| Crystal | System | Method | Remark | Result |
|---|---|---|---|---|
| NH3 adsorbed on Mo(110) precovered with 1.7 acac per nm² | 1.75 nm² cell, acac: acetylacetonate | optB88-vdW//rev-vdW-DF2 | the same calculation in rev-vdW-DF2 missed its lab check on clean surfaces; the search may have missed a lower arrangement of the layer | E_ads (negative if bound) -0.93 eV |
| Ti(N(CH3)2)2Cl2 adsorbed on Al-terminated Al3Ti(110) precovered with 17.1 H per nm² | surface cell area 1.4 nm² | r2SCAN+rVV10//rev-vdW-DF2 | the same calculation in rev-vdW-DF2 missed its lab check on clean surfaces; the layer rearranges into a higher form than its reference, and a lower one may exist; the search may have missed a lower arrangement of the layer | E_ads (negative if bound) -1.54 eV; ΔE_ads relative to the clean surface (positive = weaker adsorption) 0.77 eV |